When one NH3 molecule in p-OSG (SiCOH) with 2 CH3 per 3 Si (cell composition Si27C18O45H54) (at the bottleneck of one simulation cell, centered 2.45 Å from the nearest atom of the unperturbed glass, shortest guest–host contact H···H 2.29 Å) is calculated with r²SCAN+rVV10 (remark: not checked against measurements; the glass is a bond-switching model; the top is approximate, as no saddle converged), the energy barrier for permeation from the gas phase to the highest saddle point on the most favourable path through the glass is -0.24 eV, the migration energy Em (deepest site to the peak of the lowest-barrier path across the glass) is 0.20 eV and the ΔE_ZPE for the barrier to permeation is 0.05 eV.
We ran r²SCAN+rVV10 on one NH3 molecule in densified amorphous SiO2 network (bottleneck geometry for a single cell: centre to nearest atom of the empty glass 1.74 Å, ring composition 8 Si and 8 O, shortest guest–glass separation H···O 1.82 Å) (remark: not checked against measurements; the glass is a bond-switching model; one of the path's saddles is unconfirmed, so the barrier may be too low; a lower path may be missing) and found that its energy barrier for permeation from the gas phase to the highest saddle point on the most favourable path through the glass is 0.93 eV, its migration energy Em (deepest site to the peak of the lowest-barrier path across the glass) is 1.54 eV and its ΔE_ZPE for the barrier to permeation is 0.19 eV.